VReSe₄ (#8), at p = 4 GPa; DFT (LDA); density of states within about 0.2 eV of the Fermi energy 0.403 states/eV per atom
TaMoSi (#62); vdW-DF-cx; density of states within about 0.4 eV of the Fermi energy 0.674 states/eV per atom